Q: What does rev-vdW-DF2 give for the reaction of adsorbed cyclo[CH(O)CH2CH2CHCHCH] with adsorbed O to adsorbed cyclo[CCH(O)CH2CH2CHCH] and OH on Ru(10-11) (remark: not checked against measurements)?
A: The reaction energy (each species adsorbed separately) is 0.31 eV.

Task: estimate the r2SCAN on r2SCAN+rVV10 geometries result for a surface Rh atom (bonded to 9 Rh, and to O of the adsorbate; 0.1 Å above the adsorbate-free surface's top heavy atom) beside intact adsorbed SiMe3(OMe) on clean Rh(111) (coverage 1.01 per nm²).
Answer: Bader charge of Rh (ground state) 0.09 e and Bader charge of Rh (with the core hole, counting its charge) -0.03 e

Q: What does r2SCAN give for a Ga atom (bonded to 5 O; 3.91 Å from the defect) at an O vacancy holding one H (charge +1; as H on metal; the missing O was bonded to 3 In; nearest metals In at 2.0 Å, In at 2.2 Å, In at 2.5 Å, Ga at 3.4 Å and In at 3.4 Å) in amorphous In-Ga-O with In:Ga = 1:1 (remark: not checked against measurements; a learned potential made the glass; without the cell's charged background, about 0.2 eV higher per unit of positive charge; with the core hole its sign may differ)?
A: The initial-state Ga 1s binding-energy shift (relative to its element's mean in the defect-free film) is -0.24 eV and the initial-state Ga 1s binding-energy shift (relative to the same atom without the defect) is 0.07 eV.

Task: estimate the r2SCAN+rVV10 result for a zero-bias junction of FE HfO2(111) (Pca2_1) with N-terminated WN(0001) on both sides (6 cation planes thick, NiAs-type WN strained to fit the film, abrupt single-domain model, polarization counted from cubic fluorite) (remark: not checked against measurements).
Answer: mean out-of-plane polar cation-anion offset in the bulk 0.17 Å

Q: What does ωB97M(2)//PBE0-D3(BJ) give for the gas-phase reaction PCl2(OH) → PCl2 + OH (remark: not checked against measurements)?
A: The bond dissociation enthalpy at 298 K is 410.7 kJ/mol.

Task: estimate the transition-state theory on CCSD(T)//PBE0-D3(BJ) result for the gas-phase reaction RhF3 + H2 → RhHF2 + HF (remark: not checked against measurements; the program warned about an electronic state; oxidative addition wasn't searched).
Answer: log10 of the rate per molecule in s⁻¹ under 100 Pa of the co-reactant (200 °C) 6.4, log10 of the rate per molecule in s⁻¹ under 100 Pa of the co-reactant (300 °C) 6.0 and log10 of the rate per molecule in s⁻¹ under 100 Pa of the co-reactant (400 °C) 5.7

Q: What does r2SCAN with semicore states give for a Zn atom (bonded to 4 O at 1.91 to 1.99 Å) (the higher in coupling of 2 such) in amorphous indium gallium zinc oxide with an atomic ratio of In:Ga:Zn = 5:1:6 (defect-free, quenched sample 2) (remark: such values missed their lab check; a learned potential made the glass)?
A: The quadrupole coupling C_Q of ⁶⁷Zn is -12.4 MHz.

Q: What does HSE06 on r2SCAN geometries give for a Zn atom (bonded to 4 O; 3.92 Å from the defect) at interstitial H (charge -1; as H on metal; nearest metals Ga at 1.5 Å, Zn at 2.2 Å, Zn at 2.3 Å, Zn at 2.9 Å and Zn at 3.4 Å) in amorphous Ga-Zn oxide (Ga:Zn = 1:2) (remark: such values missed their lab check; a learned potential made the glass; usually not the lowest form at this charge)?
A: The quadrupole coupling C_Q of ⁶⁷Zn is -13.3 MHz.